PBE+D3 gives a sheet of Ga2TeSe in Cm (1 layer) (remark: doubtful) an ionization energy of 5.06 eV.
non-SCC DFTB (tight binding) predicts that a (110)-oriented surface of beta-cristobalite SiO2 in I-42d (5.3 Å film) has a surface energy σ of 1.25 J/m^2. Measurements on SiO2 (amorphous, fused silica) find a mean surface energy of 0.3 J/m² (approximate, solid-vapour).
DFT-LDA gives a (10-10)-oriented surface of SiGe5C6 in P31m (4.8 Å film) (remark: doubtful: it includes the strain energy of another functional's geometry) a surface energy σ of 1.51 J/m^2.
GGA-PBEsol predicts that a (100)-oriented surface of VWN2 in Imm2 (8.4 Å film) has a surface energy σ of 2.92 J/m^2.
revPBE gives a (11-20)-oriented surface of WP in P-6m2 (9.6 Å film) (remark: doubtful: it includes the strain energy of another functional's geometry) a surface energy σ of 2.27 J/m^2.
HSE predicts that In6TeSe2S3 in Cm has a calculated band gap of 1.14 eV.
GGA-PBEsol gives a (010)-oriented surface of ordered NbAs0.5P0.5 in Pc (14.5 Å film) (remark: doubtful: it includes the strain energy of another functional's geometry) a surface energy σ of 2.18 J/m^2.
AM05 predicts that a (100)-oriented surface of HfZrN in Cmmm (11.2 Å film) has an E_vac − EF of 2.94 eV.
GGA-PBEsol gives RhNiAs in P4/nmm an average DOS within approximately ±0.4 eV of the Fermi level of 0.257 states/eV per atom.
r2SCAN+D3(BJ) gives a sheet of TiSn2S3Se3 in R3 (1 layer) an average distance from each atom to its closest neighbor of 2.528 Å, a distance between the outermost atomic planes of 2.953 Å and a unit-cell edge length a of 6.395 Å.
GGA-PBEsol predicts that a (10-10)-oriented surface of RuNi in R-3m (4.5 Å film) has a surface energy σ of 2.92 J/m^2.
PBEsol0 gives substitutional iron on the indium site in zinc-blende InAs in F-43m (1 in 16) (remark: doubtful) a total magnetic moment per cell of 5 μB.
revPBE gives ZnSiAs2 in R3m an average DOS within approximately ±0.4 eV of the Fermi level of 0.155 states/eV per atom.
AM05 gives a (11-20)-oriented surface of ordered Cd0.4Zn0.6S in R3m (5.9 Å film) an EA of 3.56 eV.
r²SCAN gives the (10-10) surface of SrCa2F6 in P-3m1 (10.2 Å film) an ionization energy of 7.54 eV.
MACE-MPA-0 (machine-learned potential) gives Ga2ScAl3B2N8 in Cm (remark: doubtful: the cell and its end members may not have kept one structure) a ΔH_mix relative to GaAl2BN4 (Aem2) and GaSc2BN4 (Aem2) of 48.52 meV/atom.
SevenNet-l3i5 (machine-learned potential) gives Sn3ZnO4 in Cmmm (remark: doubtful: it relaxed to a cell whose proportions differ from the given one's by over 8%) a mean atomic volume of 14.9 Å3/atom.
GGA-PBEsol gives the (001) surface of PdF2 in Pa-3 (10.5 Å film) (remark: doubtful: the cells may differ in a second way, such as a distortion that only some of them made, so their differences needn't come from the stated change) an average distance from each atom to its closest neighbor of 2.000 Å, a height difference between the highest and lowest nuclei in the film of 10.25 Å and a minimum interatomic distance of 1.992 Å.
r²SCAN predicts that a (110)-oriented surface of rock-salt TiN (13.4 Å film) has an E_vac − EF of 2.96 eV. In the lab, TiN (Fm-3m) shows a work function of 3.74 eV (approximate value).
GGA-PBE gives Pt2Si in I4/mmm (remark: doubtful: it includes the strain energy of another functional's geometry) a formation energy from the elements of -0.65 eV atom⁻¹. Experiment gives it a formation enthalpy of -213 kJ/mol (298 K).
GGA-PBE predicts that a (001)-oriented surface of B20 FeSi (6.7 Å film) (remark: doubtful) has an E_vac − EF of 4.60 eV.
PBE+D3(BJ) gives a (0001)-oriented surface of beta-Si3N4 (5.9 Å film) a calculated band gap of 2.27 eV. Experimentally, bulk Si3N4 (amorphous) has a band gap of 5.0 eV (298 K).
rSCAN gives substitutional indium on the germanium site (next to 3 Ge and 1 Si) in ordered Ge0.75Si0.25 in P2/m (1 in 24) a calculated gap between the highest occupied and lowest unoccupied levels of 0.000 eV.
GGA-PBEsol gives a (110)-oriented surface of roquesite (CuInS2) (7.9 Å film) an ionization energy of 5.00 eV. As measured, CuInS2 (I-42d) has an ionisation energy of 5.05 eV.